DFT results

| crystal | space group | system | method | remark | result |
|---|---|---|---|---|---|
| GdAg14Cd6GaSn6Te14Se14 | C2 | - | r2SCAN+rVV10 | - | ΔEf -0.35 eV/atom |
| InBrCl2 | C2/m | - | r2SCAN+rVV10 | - | ΔEf -1.30 eV/atom |
| Mg3Al2P4 | P-42m | - | r2SCAN | - | ΔEf -0.60 eV/atom |
| CaTa8O18F6 | Pmmm | - | r2SCAN, with faces that a learned potential relaxed and DFT didn't | - | E_f (5 nm NP, from slabs relaxed by MLIP, not DFT) -3.132 eV/atom |
| SrCa2N2 | Ibca | (1 2 1) facet | r2SCAN+U | may be polar | surface formation energy 0.99 J/m2 |
| CsSc8Te10 | P-3 | - | r2SCAN | the magnetic order is undecided | net spin moment 0.03 Bohr magnetons per atom |
| ordered Hg0.2Cd0.8Te | R3m | antimony on the tellurium site (Sb_Te) | the study of a defect (r2SCAN+rVV10, along one configuration coordinate) | - | RT width of the acceptor PL band 0.19 eV |
| Cs9AsTe3 | Pm-3m | - | r2SCAN+rVV10 | - | shear elastic modulus 5 GPa; modulus of elasticity in tension 13 GPa |
| Li2CuVS4 | I-42m | - | r2SCAN | - | shear elastic modulus 15 GPa; modulus of elasticity in tension 40 GPa |
| Na23Ag(CN2)12 | Cm | - | r2SCAN | - | EST (hole) 0.90 eV; hole polaron level depth (ε_pol − E_VBM) 1.94 eV |
| Cs11TlBi4O12 | R3 | - | HSE06 | - | V/N 29.1 Å³ per atom |
| CsTa14Si14N35 | P-3 | - | r2SCAN | - | V/N 13.0 Å³ per atom |